With hybrid DFT (HSE06), we obtain for vacancy-assisted diffusion of substitutional Al on In sites in zinc-blende InP (No. 216) (path: the lowest for long-range travel, charge -3) a migration energy of 2.21 eV.
Calculations on an isolated pair of neutral Y and Ta atoms (lowest electronic state found) with scalar-relativistic r2SCAN yield an E(HOMO) at a distance of 0.35 Å of -3.41 eV, an E(HOMO) at a distance of 0.4 Å of -5.06 eV, an E(HOMO) at a distance of 0.45 Å of -5.85 eV, an E(HOMO) at a distance of 0.5 Å of -6.28 eV, an E(HOMO) at a distance of 0.6 Å of -6.25 eV and an E(HOMO) at a distance of 0.7 Å of -5.87 eV.
Calculations on an O atom (bonded to 1 In and 2 Ga; 2.51 Å from the defect) at an O vacancy holding one H (charge +1; as H on metal; the missing O was bonded to 1 In, 2 Ga and 1 Zn; nearest metals Ga at 1.7 Å, In at 2.5 Å, Ga at 2.6 Å, Zn at 2.7 Å and Ga at 3.4 Å) in low-density amorphous InGaZnO4 (5.53 g/cm³) with DFT (r2SCAN) (remark: not checked against measurements; a learned potential made the glass; without the cell's charged background, about 0.2 eV higher per unit of positive charge; with the core hole its sign may differ) yield an initial-state O 1s core-level binding energy shift relative to the O average in the defect-free film of 0.14 eV and an O 1s binding energy shift in the initial-state approximation, relative to the same atom without the defect of -0.11 eV.
With HSE06 on r2SCAN geometries, we obtain for an O atom (bonded to 4 Zn; 3.15 Å from the defect) at an O vacancy (charge +2; the missing O was bonded to 1 Ga and 2 Zn; nearest metals Zn at 2.0 Å, Ga at 2.0 Å, Zn at 2.5 Å, Zn at 3.2 Å and Ga at 3.2 Å) in a-GaZnO (Ga:Zn = 1:5) (remark: such values missed their lab check; a learned potential made the glass; the sign means little, as η is near 1) a C_Q(¹⁷O) of 1.21 MHz.
With HSE06 + one-dimensional multiphonon theory, we obtain for Mn on Hf's site in monoclinic HfO2 (P21/c) (net spin 3 μB at charge 0 and 4 μB at charge -1) (remark: the host also self-traps holes; other routes probably dominate; depends on where the coupling is taken; such values missed their lab check badly, and real capture can be far faster) a hole capture cross-section σ_p at room temperature via direct multiphonon emission, defect charge q = -1 before capture of 3.4e-16 cm², a hole capture cross-section σ_p at 150 K via direct multiphonon emission, defect charge q = -1 before capture of 3.5e-16 cm², a hole capture cross-section σ_p at 450 K via direct multiphonon emission, defect charge q = -1 before capture of 4.3e-16 cm², a hole capture coefficient C_p at room temperature by direct multiphonon capture, initial charge state -1 of 2.3e-09 cm³/s and a thermal activation energy of σ_p near 300 K, hole capture by the defect in charge state -1 of 0.01 eV.
Calculations on a perovskite CaTiO3 supercell of 8 formula units with 2 Ca replaced by Y and another 1 Ca removed (lowest arrangement found, stress-free, space group Pm) with r2SCAN+rVV10 (remark: not checked against measurements) yield a mean bond distance around Y of 2.380 Å, a shortest bond distance involving yttrium of 2.280 Å, a CN_eff(Y) of 7.8, a maximum atomic displacement of Y relative to its ideal position of 0.36 Å, a mean bond distance around Ca of 2.448 Å and a shortest bond distance involving calcium of 2.297 Å.
With r2SCAN+rVV10, we obtain for vacancy-compensated, anion-doped Pca2₁ HfO2 with N on 3.12% of anion sites and 1.56% of O sites empty (stress-free, Hf32O61N2 cell) a mean Bader charge on Hf atoms of 2.71 e, a mean Bader charge on O atoms of -1.37 e and a mean Bader charge on N atoms of -1.74 e.
With DFT (r2SCAN), we obtain for an N dangling bond (backed by two Al and one Ga) with O in place of the N near the interface of SiO2 on the polar faces of Al0.25Ga0.75N (1.0 Å into the Al0.25Ga0.75N from interface 2, the N face, (000-1), of Al0.25Ga0.75N against SiO2) (remark: one site in one model; not checked against measurements) a passivation reaction energy (negative if exothermic) exchanging atoms with O2 molecules and N2 molecules (Fermi level at mid-gap of Al0.25Ga0.75N) of -4.42 eV.
With a collision-limit estimate on ωB97M-V//PBE0-D3(BJ) with Lindemann falloff, we obtain for the gas-phase reaction Al(CH3CH(CH2)CH3)2(iPr-amd) → Al(CH3CH(CH2)CH3)(iPr-amd) + CH3CH(CH2)CH3 (iPr-amd: N,N'-diisopropylacetamidinate) (remark: not checked against measurements) a log10(k_max / s⁻¹) at 300 °C in 100 Pa N2, with k_max an upper bound on the rate constant of -11.5.
With transition-state theory on r2SCAN+rVV10, we obtain for HfCl4 adsorbed on a full inhibitor layer of ethanol (bound by EtOH → C2H5O* + ½ H2; 4.7 per nm²), less one molecule per cell, on bare Cu(111) (1.48 nm² cell, gas at 10 Pa) (remark: not checked against measurements; includes a rearrangement of the surface; the inhibitors move aside, over an unknown barrier; with estimated vibrations) a log10 of the equilibrium fractional coverage by the intact molecule at 250 °C, ignoring reactions of 0.0.
Calculations on a layer of Hf adatoms on the Hf/N-terminated (100) surface of HfN (1.03 nm² cell) with RPBE//rev-vdW-DF2 (remark: not checked against measurements; the program warned about an electronic state) yield an integral formation energy per adsorbate at 1.0 nm⁻², Hf(s) reference of 2.42 eV, an integral formation energy per adsorbate at 9.7 nm⁻², Hf(s) reference of 0.14 eV and an integral formation energy per adsorbate at 12.7 nm⁻², Hf(s) reference of 0.37 eV.
With rev-vdW-DF2, we obtain for S_Sc in Al3Sc(111) (Al/Sc-terminated, site depth 0.2 Å) (S relaxes off the site) a z(S) − z(top atoms of clean surface) of 1.07 Å, a S displacement from the ideal lattice site of 1.83 Å, a shortest S–Al distance of 2.27 Å, a net Bader charge of S of -1.43 e and a greatest distance moved by a host atom of 0.19 Å.